First-principles data

SrLaTeSe(11-20) (R3m, #160), 4.4 Å slab
functional: DFT-PBEsol
density of states within about 0.2 eV of the Fermi level: 0.922 states/eV per atom

Sr2AlNbO6 (I4/m, #87), neutral point defect O_i, 40 atoms per supercell
functional: DFT-PBEsol
largest shift of a host atom: 0.458 Å

Hf3NbCN2 (I4mm, #107), point defect W_Hf (4-fold site), on 1 of 15 sublattice sites
functional: DFT-PBEsol
density of states within about 0.4 eV of the Fermi level: 0.404 states/eV per atom

AgGaSTe(010) (Cc, #9), 8.4 Å slab
functional: DFT (LDA)
electron affinity: 4.2 eV